Computed values

1. CoNiTa₄ (I422): EAM (force field) (remark: without LO-TO splitting) highest optical phonon frequency at Γ 303 cm^-1
2. MgY3O (Pm-3m): DFT-LDA K0 80 GPa